DFT results

At the DFT-LDA level, PtPdNi2Ge4 in Pm shows a density of states N(E) averaged over approximately EF ± 0.4 eV of 0.302 states/eV per atom.
At the DFT (PBE) level, CaCuO2 in P4/mmm shows a density of states N(E) averaged over approximately EF ± 0.4 eV of 0.189 states/eV per atom.
At the MS2 level, PbAlGeH in No. 156 shows a density of states N(E) averaged over approximately EF ± 0.4 eV of 0.162 states/eV per atom.
According to DFT (PBEsol), an Al_Ga center in BaGa2H2 in No. 164 (1/12 substitution) has a density of states N(E) averaged over approximately EF ± 0.4 eV of 0.070 states/eV per atom.
According to DFT-LDA, a Mg_La× center in MgLaGa in No. 157 (27-atom host supercell) has a density of states N(E) averaged over approximately EF ± 0.4 eV of 0.514 states/eV per atom.
At the DFT-LDA level, TaWS3Te in P3m1 (remark: doubtful) shows a density of states N(E) averaged over approximately EF ± 0.4 eV of 0.391 states/eV per atom.
According to DFT (PBE), Ti2AlN in No. 63 (biaxially strained by -0.5% in the ordered crystal's own (10-10) plane) has a density of states N(E) averaged over approximately EF ± 0.4 eV of 0.438 states/eV per atom.
According to PBE+D3(BJ), CdCu3O4 in No. 156 has a density of states N(E) averaged over approximately EF ± 0.4 eV of 0.909 states/eV per atom, a spin polarisation of the electronic states near the Fermi level of -17.81 % and a largest single-site spin moment (m_max) of 0.362 μ_B.
At the r²SCAN+rVV10 level, a Ga_Pb center in TaPbS2 in No. 194 (Ga doping level: 25%) shows a density of states N(E) averaged over approximately EF ± 0.4 eV of 0.309 states/eV per atom.
At the DFT (PBE) level, HfNb2VC4 in No. 160 shows a density of states N(E) averaged over approximately EF ± 0.4 eV of 0.400 states/eV per atom.
At the DFT (r2SCAN) level, LaCo2Ge in No. 166 shows a density of states N(E) averaged over approximately EF ± 0.4 eV of 0.951 states/eV per atom.
According to PBE+D3(BJ), Y2Te5 in No. 11 has a density of states N(E) averaged over approximately EF ± 0.4 eV of 0.224 states/eV per atom.
At the DFT (r2SCAN) level, HfZr3Au6In6 in No. 121 shows a density of states N(E) averaged over approximately EF ± 0.4 eV of 0.590 states/eV per atom.
According to optB88-vdW, a V_W× center in NbWSe4 in No. 187 (24-atom host supercell) has a density of states N(E) averaged over approximately EF ± 0.4 eV of 0.726 states/eV per atom.
According to vdW-DF, A15 Nb3Ga has a density of states N(E) averaged over approximately EF ± 0.4 eV of 1.237 states/eV per atom.
According to DFT (PBEsol), a neutral Au vacancy in Ni4AuCuSn2 in R-3m (32-atom cell) has a density of states N(E) averaged over approximately EF ± 0.4 eV of 0.555 states/eV per atom.